Q: What does r2SCAN give for the (213) surface of LiPt2Al (space group I4/mmm)?
A: The work function is 4.22 eV.

Q: What does PBEsol give for LiNi (space group P-6m2)?
A: The formation energy is -0.01 eV per atom.